Q: What does optB88-vdW on rev-vdW-DF2 geometries give for an ordered monolayer of the alkyne C12H5F17 (R-C≡CH → RCC* + ½ H2, R = 1H,1H,2H,2H-perfluorodecyl) on bare Ir(111) (2.62 molecules per nm², 1 per cell) (remark: not checked against measurements; noisy by about 0.05 eV)?
A: The WF of the uncoated surface is 5.78 eV.

Task: estimate the BEEF-vdW on rev-vdW-DF2 geometries result for an ordered monolayer of the phosphonic acid C12H27O3P (R-PO(OH)2 → RPO3H* + ½ H2, R = dodecyl) on bare Al(111) substrate (surface density 3.63 molecules per nm², 1 in each cell) (remark: not checked against measurements).
Answer: WF of the uncoated surface 4.29 eV